Calculated properties

We ran DFT (r2SCAN) on a (110)-oriented surface of Ti4Mo [I4/m] (10.1 Å slab) and found that its computed band gap Eg is 0.0 eV. When the (010) surface of La2CoMnO6 [P21/c] (5.4 Å film) is calculated with DFT (PBEsol), the computed band gap Eg is 0.0 eV. When CaHgAs [C2/m] is calculated with MS0, the computed band gap Eg is 0.2 eV. When the (100) surface of PtPd2Ag6 [C2/m] (16.9 Å film) is calculated with hybrid DFT (HSE06), the computed band gap Eg is 0.0 eV. We ran HISS+SOC on a (001)-oriented surface of WPd4 [I4/m] (9.6 Å slab) and found that its computed band gap Eg is 0.0 eV. When CaScSe2 [P4/nmm] is calculated with hybrid DFT (HSE06), the computed band gap Eg is 0.0 eV. We ran rVV10 on a two-dimensional structure of TiTe [P4/nmm] (1L) and found that its computed band gap Eg is 0.0 eV. When MgZnSi2O6 [C2/c] is calculated with hybrid DFT (HSE06), the computed band gap Eg is 6.0 eV. When Ba2CP2Br2 [C2/m] is calculated with hybrid DFT (HSE06), the computed band gap Eg is 2.4 eV. We ran SCAN0 on Rh4As4Te3Se [R3] and found that its computed band gap Eg is 1.8 eV. We ran DFT (PBEsol) on Rb3AuSn4 [Pmmn] and found that its computed band gap Eg is 0.5 eV. We ran DFT (PBEsol) on ScNiSn [Pnma] and found that its computed band gap Eg is 0.0 eV. When BaPdAg2In4 [R-3m] is calculated with hybrid DFT (HSE06), the computed band gap Eg is 0.0 eV. When a (010)-oriented surface of Ni2AlP [P21/c] (8.2 Å slab) is calculated with vdW-DF3-opt1, the computed band gap Eg is 0.0 eV. We ran DFT (PBEsol) on Ba4CuAgO8 [Cmmm] and found that its computed band gap Eg is 0.0 eV. We ran HSEsol on Co5Ga4Al [P4/mmm] and found that its computed band gap Eg is 0.0 eV. When the (001) surface of Ti2BN [Cmcm] (6.0 Å film) is calculated with hybrid DFT (HSE06), the computed band gap Eg is 0.0 eV. When Ca2Pd3 [Cmce] is calculated with hybrid DFT (HSE06), the computed band gap Eg is 0.0 eV. We ran hybrid DFT (HSE06) on Mn2Pd6Ag [C2/m] (remark: not the ground state) and found that its computed band gap Eg is 0.0 eV. When SnGe4C2Si [I-4] is calculated with hybrid DFT (HSE06), the computed band gap Eg is 1.0 eV. We ran hybrid DFT (HSE06) on a (100) thin film of Sr2NiO3Cl (~8 Å thick, outermost Ni replaced by Mn) and found that its computed band gap Eg is 0.7 eV. When a (0001) thin film of Sc2Ni6Si (thickness t ≈ 11 Å (ordered-cell indices), Pt substitution at the outermost Ni sites) is calculated with hybrid DFT (HSE06), the computed band gap Eg is 0.0 eV. We ran DFT (PBEsol) on a (101)-oriented surface of Fe3B2 [P4/mbm] (7.5 Å slab) and found that its computed band gap Eg is 0.0 eV. We ran hybrid DFT (HSE06) on the (10-10) surface of Sr6ZnBi2 [P-62m] (22.9 Å film) and found that its computed band gap Eg is 0.0 eV.